Within DFT-r2SCAN, Al$_2$CO [P$\bar{4}$m2, No. 115] (ε$_{biax}$ = +1% in the (001) plane) (remark: without LO-TO splitting) is found to have a maximum zone-center phonon frequency (no LO-TO splitting) of 808 1/cm. Within rigid-ion Morse (force field), SnO$_2$ [Pbca, No. 61] (ε$_{biax}$ = +0.5% in the (001) plane) (remark: doubtful: this method may have relaxed the cell to another structure than the given one) is found to have a lowest zone-centre optic mode frequency (negative when imaginary) of 68.88 1/cm. Within DFT-HSE06, BeHg3Se2Te2 [Pmm2] is found to have a calculated minimum direct band gap of 0.302 eV. TeSeO$_6$ [R$\bar{3}$, No. 148] was studied in DFT-PBEsol (remark: doubtful), where its static dielectric constant κ equals 19.0.